DFT results

Formula & System & Theory & Remark & Result \\
\hline
the product complex of the gas-phase oxygen transfer Mo(CH2CHCHCH2)2 + N2O → MoO(CH2CHCHCH2)2 + N2 & triplet & r2SCAN-D4//ωB97X-D3(BJ) & not checked against measurements & enthalpy at 298 K relative to the separated reactants -279.3 kJ/mol \\
2H-WSe2 (P63/mmc) with N on 1% of the Se sites (3.2×10²⁰ cm⁻³) & bulk layered crystal, periodic array of neutral dopants, at the undoped r2SCAN+rVV10 lattice, no spin-orbit coupling & r2SCAN on r2SCAN+rVV10 geometries & not checked against measurements; its carriers are neither clearly free nor bound; the valence band edge is ill-defined & shift on doping of the lowest level into which the valence band edge splits (minority spin) -0.285 eV; spectral weight of the lowest level into which the valence band edge splits (minority spin) 31 %; shift on doping of the second-lowest level into which the valence band edge splits (minority spin) 0.189 eV; spectral weight of the second-lowest level into which the valence band edge splits (minority spin) 66 % \\
Pd on Ru's site in amorphous Ru72B28 & mean over sites & RPBE on r2SCAN geometries & not checked against measurements; a learned potential made the glass; some hops differ from the host atom's; sites were chosen for an easy hop of the host's atom & binding energy to a neighbouring Ru vacancy (positive if they attract) 0.36 eV \\
bare Mo(110) & Br atom (in Br4Ti; bonded to Ti, and to 3 Mo of the surface; one of 2 alike) of reacted TiBr4 (split into Br2Ti (on Mo) and 2 × Br (on Mo)), coverage 0.89 per nm² & RPBE ΔSCF on r2SCAN+rVV10 geometries & not checked against measurements; other products may be lower & core-level Br 3d5/2 binding-energy shift (relative to Br bonded to Ti in gaseous TiBr4, after adding the adsorbate-free surface's work function) -1.59 eV \\